Computed values

| Formula | Symmetry | Functional | Mean Bader charge (Sr) [e] | Mean Bader charge (Rh) [e] | Mean Bader charge (Ir) [e] | Mean Bader charge (Ge) [e] |
|---|---|---|---|---|---|---|
| Sr2Rh3IrGe4 | P-4m2 | r2SCAN meta-GGA | 1.41 | -0.58 | -0.91 | -0.04 |